Simulation summary

Compound  Symmetry  Functional  Bulk modulus B_0 [GPa]
In2RbCsSb2Te2  P-1  r2SCAN+rVV10  17